m-hafnium(IV) oxide, Al–F complex (Al_Hf–F_i) | HSE (remark: Al_Hf–F_i(0) can rearrange into a lower defect; Al_Hf–F_i can rearrange into a lower defect; the host may rearrange around F_i(0); F_i can rearrange into a lower defect) | complex binding energy (energy released on pairing) for (Al_Hf-F_i) (q = 0) formed from Al_Hf (q = 0) + F_i (q = 0): 2.14 eV